Computed values

| compound | symmetry | case | theory | volume per atom [Å³/atom] |
|---|---|---|---|---|
| tetragonal La2SbF2Cl | #99 | - | PBE | 22.6 |
| tetragonal Mg2TlInH6 | #123 | 1:1 superlattice | PBE | 13.0 |